Computed values

We ran r2SCAN with HSE06 band edges on the point defect Co_Hf in hafnium zirconate in #65 (remark: less sure for a partly filled d or f shell; the host's gap may be too narrow; this method missed its lab check) and found that its (-/0) defect level above the top of the valence band is 1.35 eV, its (-/0) defect level below the bottom of the conduction band is 3.95 eV, its (2-/-) defect level above the top of the valence band is 2.07 eV, its (2-/-) defect level below the bottom of the conduction band is 3.22 eV, its (3-/2-) defect level above the top of the valence band is 4.71 eV and its (3-/2-) defect level below the bottom of the conduction band is 0.59 eV.

When the reaction NH3(g) → NH2* + H* (dissociative adsorption; NH2 goes to the Ga atom and H to the N atom) at two bonded surface atoms (bare Ga and bare N) on GaN (10-10) (clean, 1 Si in nearest like top-layer site not bonded to reaction site) (1.32 nm² supercell) is calculated with r2SCAN+rVV10 (remark: not checked against measurements), the E(product) − E(separated reactants) is -2.11 eV.

We ran RPBE//r2SCAN+rVV10 on the reaction N-Ta(NtBu)(NEt2)2* + H → N-Ta(NtBu)(NEt2)(NEtCHMe)* + H2 (hydrogen abstraction by a radical; following N-H* + Ta(NtBu)(NEt2)3 → N-Ta(NtBu)(NEt2)2* + HNEt2; the grafted Ta is bonded to one N of the surface) on θ-TaN(0001) with 1 ML NH on the bulk-continuation N sites (0.89 nm² supercell) (remark: not checked against measurements; its electronic state is in doubt) and found that its desorption energy of the volatile product is -0.07 eV.

We ran PBEsol ΔSCF on r2SCAN+rVV10 geometries on a Cl atom (bonded to 2 Hf of the surface) of the adsorbed product of the step SiCl4 → SiCl3* + Cl* on clean monoclinic HfO2(-111) surface (at a coverage of 0.76/nm²) (remark: not checked against measurements; the product may have lower forms) and found that its Cl 2p3/2 BE shift (reference: Cl attached to Si in SiCl4 vapor) is -3.23 eV.

We ran HSE06 ΔSCF on a Si atom (bonded to 2 O at 1.60 to 1.90 Å, 1 C at 1.90 Å and 1 Si at 2.44 Å; 1.6 Å from the defect's centre; 0.6 Å into the amorphous SiO2 from the interface) at an O vacancy with added H (charge +1; 0.7 Å into the amorphous SiO2 from the interface) in a stack of SiO2 film on (11-20)-oriented 4H-SiC (remark: atoms' shifts narrowly missed their lab check; one small model of the interface; the passivant doesn't stay bonded at the defect; the frozen core made Si's shifts 12% too large in test molecules) and found that its Si 2p binding energy shift with respect to the same atom without the defect is 0.65 eV.

We ran CCSD(T)//ωB97X-D3(BJ) on the gas-phase channel e⁻ + CuCl·C4H8O → CuCl + C4H8O•⁺ + 2 e⁻ (thf: tetrahydrofuran) (remark: not checked against measurements) and found that its thermodynamic threshold energy at 0 K is 11.09 eV.

We ran PBEsol ΔSCF on r2SCAN geometries on a H_i-Va_W pair in 2H-tungsten(IV) selenide in #194 (2H polytype, at the measured lattice, charge +1, atom: Se with 1 H at 1.49 Å and 2 W at 2.56 Å, 1.5 Å from the defect) (remark: such values missed their lab check, which had only other elements; the ground state's spin is unsure; less sure, as charge may have moved towards the hole) and found that its Se 3d core-level shift relative to the perfect crystal is 0.81 eV.

When the reaction H2(g) + CH3* → H* + CH4(g) (exchange with a surface group; the molecule's H atom bonds to the surface group's C atom, and the rest of the molecule stays on the surface) at a surface In atom on otherwise bare InP(110) (H adsorbed on a neighbouring P atom, 1.47 nm² slab cell) is calculated with RPBE//r2SCAN+rVV10 (remark: not checked against measurements), the adsorption energy prior to reaction, negative for binding is 0.06 eV, the energy change on going from the separated reactants to the separated products is -0.26 eV, the reaction energy from separated reactants to adsorbed products, before desorption is -0.13 eV and the desorption energy of the volatile product is -0.13 eV.

We ran RPBE//rev-vdW-DF2 on Al(C2H5)3* → Al(C2H5)2* + C2H5* on the Al/Cu-terminated η2-CuAl(001) surface, indexed with b < c < a (remark: the saddle has no imaginary mode on a rigid slab; the top lies below the separated reactants or products) and found that its energy barrier for the surface reaction from the adsorbed initial state is -0.02 eV and its apparent activation energy relative to the gas-phase reactant is -0.24 eV.

We ran r2SCAN with semicore states on an O atom (bonded to 1 In, 1 Ga and 1 Zn at 1.84 to 2.05 Å) in a-InGaZnO (In:Ga:Zn = 2:1:2) (undefected host, quenched structure no. 5) (remark: such values missed their lab check; a learned potential made the glass) and found that its oxygen-17 quadrupolar coupling C_Q is 5.57 MHz.

We ran HSE06 on r2SCAN geometries on an In atom (bonded to 5 O; 2.49 Å from the defect) at an O vacancy holding one H (charge -1; as H on metal; the missing O was bonded to 2 In and 2 Zn; nearest metals Zn at 1.8 Å, Zn at 2.0 Å, In at 2.3 Å, In at 2.7 Å and Zn at 3.4 Å) in non-crystalline In-Zn oxide of metal composition In:Zn = 1:5 (remark: such values missed their lab check, which had only other elements; a learned potential made the glass; it may ionize in a larger cell; metals trap two of the electrons, and in HSE06 such forms are almost never as stable as charge +1) and found that its ¹¹⁵In C_Q is 304 MHz.

When adsorbed atomic C on the (111) surface of aluminium in #225 (unreconstructed stepped (332), B-step geometry (close-packed, triangular microfacet), terraces of 13.1 Å, C adsorbed at the step at one per 8.5 Å, bonded Al: 1 on the terrace, 1 at the step edge, 2 at the step foot) is calculated with RPBE on rescaled PBEsol geometries (remark: not checked against measurements; sensitive to the k-mesh), the ΔE vs. lowest-energy terrace site is -0.21 eV.

We ran optB88-vdW//rev-vdW-DF2 on dissociation of adsorbed NiCl2 into adsorbed NiCl and adsorbed Cl on Ni-terminated δ-Ni2Si(100), axes ordered b < a < c, at a CH3 precoverage of 7.6 nm⁻² (supercell area of 1.05 nm²) (remark: the same calculation in rev-vdW-DF2 missed its lab check on clean surfaces' barriers; the saddle has no imaginary mode on a rigid slab; the layer rearranges into a higher form than its reference, and a lower one may exist; the search may have missed a lower arrangement of the layer) and found that its energy barrier for the surface reaction from the adsorbed initial state is 0.35 eV, its apparent activation energy relative to the gas-phase reactant is -1.14 eV and its difference in gas-referenced transition-state energy between the covered and clean surfaces (covered − clean) is 2.40 eV.

We ran G0W0@ωB97X-D3(BJ)//ωB97X-D3(BJ) on gaseous Ta(CH2Ph)Cl4 (name: (benzyl)tetrachlorotantalum) (remark: not checked against measurements) and found that its binding energy of occupied level 1, counted from the highest, with levels of like energy grouped is 9.0 eV, its binding energy of occupied level 2, counted from the highest, with levels of like energy grouped is 9.7 eV, its binding energy of occupied level 3, counted from the highest, with levels of like energy grouped is 10.8 eV, its binding energy of occupied level 4, counted from the highest, with levels of like energy grouped is 10.9 eV, its binding energy of occupied level 5, counted from the highest, with levels of like energy grouped is 11.1 eV and its binding energy of occupied level 6, counted from the highest, with levels of like energy grouped is 11.4 eV.

We ran optB88-vdW//rev-vdW-DF2 on CH3OH* dissociation to CH3O* and H* on Ru(0001) with 1.9 preadsorbed methylcyclopentadienyl groups per nm² (supercell area of 1.59 nm²) (remark: not checked against measurements) and found that its reaction energy at infinite separation of the adsorbed species is -0.78 eV.

We ran r2SCAN+rVV10 on the band of the Al-O stretch of O bonded to Al, Ga and In (mixed with the Ga-O stretch of O bonded to Al, Ga and In; the higher in wavenumber of 2 such; one mode per cell) at the reacting site after the step O-H* + O-AlMe2* → (O)2AlMe* + CH4 (earlier: AlMe3 monomer binds at O-H and loses Me as CH4) on amorphous InGaZnO4 with 6.9 OH per nm² (1.2 nm² cell) (remark: not checked against measurements; one small patch, and a learned potential made the glass; noisy force constants; the product may have lower forms) and found that its infrared intensity per cell for polarization perpendicular to the surface is 45 km/mol.

When Rh on Y's site in YAG (Y3Al5O12) in Ia-3d is calculated with DD-RSH-CAM (remark: less sure for a partly filled d or f shell; the carriers may be the host's own; a charge may not be stable; the host's gap may be too wide), the (3-/2-) defect level above the top of the valence band is 7.50 eV and the (3-/2-) defect level below the bottom of the conduction band is 0.58 eV.

We ran rev-vdW-DF2 on the reaction Ti(cyclo[CCHCHCHCH])(Cp)* → Ti(Cp)* + cyclo[CCHCHCHCH]* on N/Ti-terminated TiN(100) (remark: this method puts whole depositions too far uphill) and found that its reaction energy at infinite separation of the adsorbed species is 1.68 eV.

We ran hybrid DFT (HSE06) on an Y_Zr-N_O pair in monoclinic zirconium oxide (minimum-energy configuration at every charge state) (remark: not checked against measurements) and found that its ΔV_rel (q = +1, E_F = E_V) is 9.0 Å3 and its Ω_rel for q = +1 with E_F at the conduction-band minimum is 8.4 Å3.

When interstitial B inside the layer in free-standing monolayer 1T-SnS2 is calculated with r2SCAN+rVV10 (remark: depends on the cell's size; a carrier spreads over the cell; not checked against measurements), the neutral defect formation energy (α-boron reference) is 1.13 eV.

When a lone Ta adatom on otherwise adsorbate-free α-Al2O3(0001) is calculated with DFT-PBEsol (remark: the same calculation in r2SCAN+rVV10 missed its lab check on metal adatoms), the E_ads (vs. isolated atom, negative = bound) is -4.061 eV.

We ran rev-vdW-DF2 on atomic F on the Si/Ti-terminated Ti5Si3(0001) surface (the most weakly bound atom of an adsorbed layer of 4.2 F atoms/nm² (2 per cell), with the others left on the surface, most stable site) and found that its maximum host displacement Δr_max due to all F atoms in the cell is 0.47 angstrom and its host-lattice strain energy per cell due to all F atoms is 0.63 eV.

When the reaction H2* + O* → OH* + H* on Al/Ru-terminated RuAl(110) is calculated with r2SCAN+rVV10//rev-vdW-DF2 (remark: not checked against measurements; the slab's lower magnetic state isn't used), the reaction energy at infinite separation of the adsorbed species is 0.14 eV.

When a H_i-Mn_Ga pair in hexagonal gallium(III) nitride (μ_tot(q = +2) = 3 μB, μ_tot(q = +1) = 4 μB) is calculated with DD-r2SCAN (remark: the pair isn't bound at some charges), the configuration coordinate displacement ΔQ for the +2/+1 transition is 1.81 amu^½ Å and the largest atomic displacement between the +2 and +1 charge states is 0.14 angstrom.